tetragonal Co5Al4Ge in P4/mmm, #123, ferromagnetic by PBEsol → lattice constant a 2.833 Å, lattice constant c 14.16 Å, density 6.944 g/cm³, mean distance to the nearest neighbour 2.440 Å
rhombohedral NaCl3 (sodium trichloride) in R-3m, #166, ε_[1-100] = -1%, uniaxial by PBEsol (remark: doubtful) → lattice constant a 4.341 Å, lattice constant c 21.25 Å
Al5InP2As4 in P3m1 by r2SCAN → lattice constant a 4.010 Å, lattice constant c 19.72 Å, density 3.696 g/cm³, mean distance to the nearest neighbour 2.439 Å
trigonal LaIrCoO6 in P312, #149, under 4 GPa pressure by PBEsol → lattice constant a 5.019 Å, lattice constant c 5.039 Å, density 7.341 g/cm³, mean distance to the nearest neighbour 1.924 Å, shortest distance from Ir to its first shell of neighbours 1.937 Å, longest distance from Ir to its first shell of neighbours 1.937 Å